Compound	Method	Remark	Result
substitutional Bi on the W site in freestanding 2H-WSe<sub>2</sub> monolayer	r2SCAN+rVV10	not checked against measurements	formation energy when neutral (from solid Bi and bcc W) 5.01 eV
substitutional vanadium (V on W) in free-standing 1L 2H-WS<sub>2</sub>	rev-vdW-DF2	a lower bound, as the guest's own compounds aren't counted; not checked against measurements	formation energy when neutral (W-rich, with V from bcc V) 0.07 eV; formation energy when neutral (S-rich, with V from bcc V) -2.42 eV